Simulation summary

HSE06 hybrid DFT run on ZrNBr (space group R-3m), Br vacancy finished: donor level (0/+1) above Ev = 2.27 eV, donor level (0/+1) below Ec = 0.10 eV
r²SCAN+rVV10 with HSE06 band edges run on orthorhombic InLiSe2, N atom occupying a Se lattice site (N_Se), Wyckoff position 4a (0.08, 0.63, 0.38) finished: spectral width of the emission at T = 300 K (e⁻ capture, initial q = 0) = 0.41 eV
r2SCAN meta-GGA run on HgZn2S3 (space group Fdd2), (132) surface, ending in HgZn2S3 over HgZn2S3, from the bulk band edges finished: VBM depth below vacuum = 6.14 eV
DD-RSH-CAM run on AgC6F5 (space group Cmcm), C vacancy, site 4c at 0 0.4 0.25 (remark: further charges may be stable) finished: acceptor level (−1/0) above Ev = 3.40 eV, acceptor level (−1/0) below Ec = 2.43 eV, double acceptor level (−2/−1) above Ev = 4.88 eV, double acceptor level (−2/−1) below Ec = 0.95 eV
r2SCAN meta-GGA run on tetragonal Ni8Fe (space group I4/mmm, tetragonal), (100) facet, terminated by 3 Ni, with FeNi2 beneath finished: E_surf = 2.60 J m-2
r2SCAN meta-GGA run on B2 IrZr, (111) facet, terminated by half a plane of Zr, with Ir beneath finished: E_surf = 1.55 J m-2
r2SCAN meta-GGA run on Sc2FeSi2 (space group C2/m), (001) surface, ending in Sc over Si finished: isotropic surface stress f (tensile positive) = 1.1 N/m
HSE06 hybrid DFT run on tetragonal Ga2Se3 (space group I4_1md, tetragonal), (110) facet, terminated by half a plane of Ga2Se2, with Se beneath, from the bulk band edges finished: VBM depth below vacuum = 6.04 eV